Calculated properties

Within r2SCAN meta-GGA, GaAs (F-43m) at 6.25% Ge occupancy of the As site (1.4×10²¹ Ge atoms per cm³) (periodic array of neutral dopants, at the undoped r2SCAN lattice, site symmetry -43m) (remark: not checked against measurements) is found to have an average Ge nearest-neighbor distance of 2.419 Å, a Ge offset from the regular lattice position of 0.00 Å and a ⟨d_NN⟩ of the replaced atom in the pure host of 2.454 Å.
Within r2SCAN meta-GGA, 1.3×10²¹ cm⁻³ Ge-doped SiC (polytype 4H, P63mc, C-site dopant fraction 2.78%) (periodic array of neutral dopants, site beside 4 Si (quasi-cubic), at the undoped r2SCAN lattice, site symmetry 3m) (remark: not checked against measurements; another form is close in energy, and other methods may prefer it) is found to have an average Ge nearest-neighbor distance of 2.151 Å, a shortest bond length around Ge of 2.149 Å, a maximum nearest-neighbor (NN) distance d_max of Ge of 2.157 Å, a Ge offset from the regular lattice position of 0.03 Å, a ⟨d_NN⟩ of the replaced atom in the pure host of 1.887 Å and an average relative lattice constant change expected on relaxing the supercell of 0.759 %.
InP (F-43m) at a substitutional Ge doping level of 3.1×10²⁰ cm⁻³ (P-site dopant fraction x = 1.56%) (periodic array of neutral dopants, at the undoped r2SCAN+rVV10 lattice, site symmetry -43m) was studied in r2SCAN meta-GGA (remark: not checked against measurements), where its average Ge nearest-neighbor distance equals 2.571 Å, its Ge offset from the regular lattice position equals 0.00 Å and its ⟨d_NN⟩ of the replaced atom in the pure host equals 2.549 Å.
InGaZnO4 (R3m) with Ge on 6.25% of the Zn sites (7.7×10²⁰ cm⁻³) (crystal with Ga and Zn in separate layers, periodic array of neutral dopants, at the undoped r2SCAN lattice, site symmetry 3m) was studied in r2SCAN meta-GGA (remark: not checked against measurements), where its average Ge nearest-neighbor distance equals 1.801 Å, its shortest bond length around Ge equals 1.800 Å, its maximum nearest-neighbor (NN) distance d_max of Ge equals 1.804 Å, its Ge offset from the regular lattice position equals 0.04 Å and its ⟨d_NN⟩ of the replaced atom in the pure host equals 1.987 Å.